According to SOGGA, ordered Y2Au3Si0.5Ge0.5 [Fmm2] has a calculated VBM–CBM gap of 0.00 eV.